First-principles data

When a neutral Zn vacancy in Pt9Zn2Sn [P4/mmm] (24-atom cell, from the pure elements) is calculated with HSE (remark: doubtful: it includes the strain energy of another functional's geometry), the ΔEf is 2.71 eV.
When a (110) slab of Cu2Al5 intermetallic [I4/mmm] (film 9.9 angstroms in thickness) is calculated with GGA-PBEsol, the electronic density of states near the Fermi level (within about 0.2 eV) is 0.419 states/eV per atom.
We ran PBEsol+DMFT on cobalt at the silver position in Ag2MnSnS4 (silver manganese tin sulfide) [I-42m] (1 in every 8 substituted) and found that its highest long-lived on-site d-electron moment in the paramagnetic (PM) phase is 4.759 μ_B and its maximum instantaneous local moment of a d shell is 4.785 μ_B.
When a neutral O vacancy (next to 1 Mo) in MoO3 [Pnna] (32-atom cell, Mo-rich) is calculated with PET-OMAD-S (machine-learned potential), the ΔEf is 0.56 eV.